Simulation summary

r2SCAN gives a Zn atom (bonded to 6 O; to 4 O without the defect; 3.46 Å from the defect) at an O vacancy (charge +2; the missing O was bonded to 1 In, 1 Ga and 2 Zn; nearest metals Ga at 2.2 Å, In at 2.4 Å, Zn at 2.7 Å, Zn at 2.9 Å and Ga at 3.3 Å) in amorphous InGaZnO4 generated with a cooling rate of 270 K/ps (remark: such values missed their lab check; a learned potential made the glass) a ⁶⁷Zn quadrupolar coupling constant C_Q of -18.9 MHz and a quadrupolar asymmetry parameter ηQ of 0.35.